formula & symmetry & functional & result \\
\hline
cubic La4RhAl12 & Im-3m & r2SCAN & states at the Fermi level per eV per atom of its element (La 5d) 0.38; states at the Fermi level per eV per atom of its element (La 4f) 0.087; states at the Fermi level per eV per atom of its element (Rh 4d) 0.23; states at the Fermi level per eV per atom of its element (Al 3p) 0.21 \\
hexagonal LaAuBi & P63/mmc & r2SCAN+rVV10 & states at the Fermi level per eV per atom of its element (La 5d) 0.055; states at the Fermi level per eV per atom of its element (La 4f) 0.014; states at the Fermi level per eV per atom of its element (Au 5d) 0.005; states at the Fermi level per eV per atom of its element (Bi 6s) 0.007; states at the Fermi level per eV per atom of its element (Bi 6p) 0.026 \\
rhombohedral LaFeSi2 & R-3m & r2SCAN & states at the Fermi level per eV per atom of its element (La 5d) 0.52; states at the Fermi level per eV per atom of its element (La 4f) 0.068; states at the Fermi level per eV per atom of its element (Fe 3d) 0.89; states at the Fermi level per eV per atom of its element (Si 3p) 0.17 \\
tetragonal Ag2MnAlTe4 & I-4 & r2SCAN+rVV10 & states at the Fermi level per eV per atom of its element (Ag 4d) 0.18; states at the Fermi level per eV per atom of its element (Mn 3d) 0.21; states at the Fermi level per eV per atom of its element (Al 3p) 0.034; states at the Fermi level per eV per atom of its element (Te 5s) 0.004; states at the Fermi level per eV per atom of its element (Te 5p) 0.59 \\
hexagonal La2CuAl3 & P63/mmc & r2SCAN & states at the Fermi level per eV per atom of its element (La 5d) 0.75; states at the Fermi level per eV per atom of its element (La 4f) 0.083; states at the Fermi level per eV per atom of its element (Cu 3d) 0.12; states at the Fermi level per eV per atom of its element (Al 3p) 0.29 \\
orthorhombic Sc4GaSbO & Cmcm & r2SCAN & states at the Fermi level per eV per atom of its element (Sc 3d) 0.83; states at the Fermi level per eV per atom of its element (Ga 4s) 0.008; states at the Fermi level per eV per atom of its element (Ga 4p) 0.28; states at the Fermi level per eV per atom of its element (Sb 5s) 0.006; states at the Fermi level per eV per atom of its element (Sb 5p) 0.096; states at the Fermi level per eV per atom of its element (O 2p) 0.041 \\
orthorhombic CaMgIrSn & Cmc21 & r2SCAN & states at the Fermi level per eV per atom of its element (Ca 3d) 0.24; states at the Fermi level per eV per atom of its element (Ir 5d) 0.47; states at the Fermi level per eV per atom of its element (Sn 5s) 0.036; states at the Fermi level per eV per atom of its element (Sn 5p) 0.47 \\
V2RhPd6 & C2/m & r2SCAN & states at the Fermi level per eV per atom of its element (V 3d) 1.56; states at the Fermi level per eV per atom of its element (Rh 4d) 1.07; states at the Fermi level per eV per atom of its element (Pd 4d) 0.55 \\
orthorhombic Nb3Mo2Mn & Cmmm & r2SCAN & states at the Fermi level per eV per atom of its element (Nb 4d) 0.51; states at the Fermi level per eV per atom of its element (Mo 4d) 0.47; states at the Fermi level per eV per atom of its element (Mn 3d) 0.77 \\
MgMn3Pd4 & Fmmm & r2SCAN & states at the Fermi level per eV per atom of its element (Mn 3d) 0.10; states at the Fermi level per eV per atom of its element (Pd 4d) 0.048 \\
Mg2ZrRh4Ge & P4/mmm & r2SCAN & states at the Fermi level per eV per atom of its element (Zr 4d) 0.26; states at the Fermi level per eV per atom of its element (Rh 4d) 0.26; states at the Fermi level per eV per atom of its element (Ge 4s) 0.043; states at the Fermi level per eV per atom of its element (Ge 4p) 0.23 \\
Cs3Ag2ScF9 & P-3m1 & r2SCAN & states at the Fermi level per eV per atom of its element (Ag 4d) 0.94; states at the Fermi level per eV per atom of its element (Sc 3d) 0.022; states at the Fermi level per eV per atom of its element (F 2p) 0.12 \\
ErTl & Pm-3m & r2SCAN & states at the Fermi level per eV per atom of its element (Er 5d) 1.04; states at the Fermi level per eV per atom of its element (Tl 6s) 0.059; states at the Fermi level per eV per atom of its element (Tl 6p) 0.28 \\
LaAu2 & I41/amd & r2SCAN & states at the Fermi level per eV per atom of its element (La 5d) 0.74; states at the Fermi level per eV per atom of its element (La 4f) 0.11; states at the Fermi level per eV per atom of its element (Au 5d) 0.050 \\
orthorhombic Ca3Ni4As4 & Pmmm & r2SCAN & states at the Fermi level per eV per atom of its element (Ca 3d) 0.20; states at the Fermi level per eV per atom of its element (Ni 3d) 0.79; states at the Fermi level per eV per atom of its element (As 4s) 0.017; states at the Fermi level per eV per atom of its element (As 4p) 0.32 \\
tetragonal YZrGa4 & I-4m2 & r2SCAN & states at the Fermi level per eV per atom of its element (Y 4d) 0.44; states at the Fermi level per eV per atom of its element (Zr 4d) 0.58; states at the Fermi level per eV per atom of its element (Ga 4s) 0.004; states at the Fermi level per eV per atom of its element (Ga 4p) 0.095 \\
triclinic Cu2NiSnS4 & P1 & r2SCAN & states at the Fermi level per eV per atom of its element (Cu 3d) 0.067; states at the Fermi level per eV per atom of its element (Ni 3d) 0.36; states at the Fermi level per eV per atom of its element (Sn 5s) 0.005; states at the Fermi level per eV per atom of its element (Sn 5p) 0.024; states at the Fermi level per eV per atom of its element (S 3p) 0.064 \\
monoclinic Y4FeAg & C2/c & r2SCAN & states at the Fermi level per eV per atom of its element (Y 4d) 0.92; states at the Fermi level per eV per atom of its element (Fe 3d) 0.94; states at the Fermi level per eV per atom of its element (Ag 4d) 0.058 \\
monoclinic K2Ni2CrSe4 & C2/m & r2SCAN & states at the Fermi level per eV per atom of its element (Ni 3d) 0.59; states at the Fermi level per eV per atom of its element (Cr 3d) 0.19; states at the Fermi level per eV per atom of its element (Se 4p) 0.22 \\
hexagonal ScPtAs & P-62m & r2SCAN & states at the Fermi level per eV per atom of its element (Sc 3d) 0.19; states at the Fermi level per eV per atom of its element (Pt 5d) 0.038; states at the Fermi level per eV per atom of its element (As 4s) 0.004; states at the Fermi level per eV per atom of its element (As 4p) 0.045 \\
cubic CrRuRhGa & F-43m & r2SCAN & states at the Fermi level per eV per atom of its element (Cr 3d) 0.042; states at the Fermi level per eV per atom of its element (Ru 4d) 0.026; states at the Fermi level per eV per atom of its element (Rh 4d) 0.024; states at the Fermi level per eV per atom of its element (Ga 4s) 0.00; states at the Fermi level per eV per atom of its element (Ga 4p) 0.002 \\
IrCu2Zn & P4/mmm & r2SCAN & states at the Fermi level per eV per atom of its element (Ir 5d) 1.03; states at the Fermi level per eV per atom of its element (Cu 3d) 0.19; states at the Fermi level per eV per atom of its element (Zn 3d) 0.013 \\
rhombohedral Ba3As & R-3m & r2SCAN+rVV10 & states at the Fermi level per eV per atom of its element (Ba 5d) 0.18; states at the Fermi level per eV per atom of its element (As 4s) 0.012; states at the Fermi level per eV per atom of its element (As 4p) 0.015 \\
orthorhombic Ba2Cu3As4 & Ibam & r2SCAN & states at the Fermi level per eV per atom of its element (Ba 5d) 0.12; states at the Fermi level per eV per atom of its element (Cu 3d) 0.17; states at the Fermi level per eV per atom of its element (As 4s) 0.019; states at the Fermi level per eV per atom of its element (As 4p) 0.40 \\